Calculated properties

Q: What does DSH give for Al2S2IBr [Cm] (+2.4% shear strain between [010] and [100])?
A: The calculated smallest valence-to-conduction band gap at the same k-point is 4.036 eV.

Q: What does HSE give for W2NiPt [Pmmm]?
A: The calculated E_gap is 0.0 eV.

Q: What does HSE12s give for NbMo2RuN4 [P3m1]?
A: The calculated E_gap is 0.0 eV.

Q: What does r²SCAN give for Nb10PbSi [C2/m]?
A: The lowest zone-center optical phonon frequency (negative if imaginary) is 56.38 cm^-1.

Task: estimate the SevenNet-l3i5 (machine-learned potential) result for YScGe2O7 [C2].
Answer: mean atomic volume 14 Å³ per atom

Q: What does LDA (VWN) give for SrIrZn2 [R3m]?
A: The DOS within ~0.2 eV of E_F is 0.487 states/eV per atom and the ⟨v_F⟩ is 4.316 10⁵ m/s.

Q: What does MACE-MPA-0 (machine-learned potential) give for MoAu5 [Cmmm] (remark: not the ground state)?
A: The B_0 is 145 GPa.

Q: What does GGA-PBEsol give for argentic fluoride (AgF2) [P21/c] (remark: without LO-TO splitting)?
A: The highest-frequency Γ mode without LO–TO splitting is 467 cm^-1.